## Ga3AlP4 (I-42m), Ge substituting for Ga (site 2 of 2), 1 in 15
HSE06 results
computed widest band gap in the vicinity of the Fermi level: 2.146 eV
computed energy gap between occupied and unoccupied states: 0.000 eV

## B8 Co7 Ni1 (Pm, monoclinic), neutral interstitial O, 32-atom supercell
r2SCAN+rVV10 results
remark: doubtful: the average over energy may be far from the value at the Fermi level itself, and can even change the other way
near-Fermi-level density of states (DOS, window half-width ≈ 0.4 eV): 0.356 states/eV per atom